Calculated properties

r²SCAN gives RbBa2BiO5 in Immm an average Bader volume of Rb of 27.0 Å^3, an average Bader volume of Ba of 25.1 Å^3, an average Bader volume of Bi of 12.7 Å^3 and an average Bader volume of O of 16.4 Å^3.
r2SCAN+U shifted to the HSE06 gap gives SrNiIrO6 in P312 a n_∞ of 2.61, an electronic part of the relative permittivity (ε_el) of 6.79, a refractive index at 589 nm of 3.18, a birefringence Δn at long wavelengths of 0.370, a Δn(589 nm) of 0.626 and an absorption threshold for vertical transitions at α = 1 μm⁻¹ of 1.90 eV.
r²SCAN gives Y2(SeO3)3 in P63/m an energy above hull (E_hull) of 48 meV per atom, an atomization energy per atom of 4.95 eV per atom and a crystal density of 3.57 g cm⁻³.
r²SCAN gives Y2IrPtC in P4/mmm an orbital-resolved DOS at E_F for Y 4d (eV⁻¹ per Y atom) of 0.35, an orbital-resolved DOS at E_F for Ir 5d (eV⁻¹ per Ir atom) of 0.35, an orbital-resolved DOS at E_F for Pt 5d (eV⁻¹ per Pt atom) of 0.25 and an orbital-resolved DOS at E_F for C 2p (eV⁻¹ per C atom) of 0.18.
r2SCAN+U+rVV10 gives Ni2MnCl6 in C2/m a density of states effective mass of holes of 5.1 mₑ, an effective density of states at the valence band edge at room temperature of 2.9e+20 per cm³ and a splitting between the top valence band and the next same-spin band of 0.04 eV.
r²SCAN predicts that TaGe2 in P4/nmm has an average Bader volume of Ta of 15.1 Å^3 and an average Bader volume of Ge of 17.8 Å^3.
r²SCAN predicts that Ba(XeF2)5(AsF6)2 in Fmmm has an occupation n_5p per Xe atom of 4.6, a centre of gravity of the occupied Xe 5p states with respect to the top of the valence band of -2.36 eV, an occupation n_2p per F atom of 5.5 and a centre of gravity of the occupied F 2p states with respect to the top of the valence band of -2.76 eV.
r²SCAN predicts that V5Cr4Ir in P4/mmm has an intraband plasma frequency of 4.05 eV, a root-mean-square Fermi velocity of 3.67 ×10⁵ m/s, a product of resistivity and mean free path of 12.7 ×10⁻¹⁶ Ω m², a smallest principal plasma frequency of 2.94 eV, a maximum plasma frequency of 4.50 eV and a ρλ along the most favorable axis of 10.4 ×10⁻¹⁶ Ω m².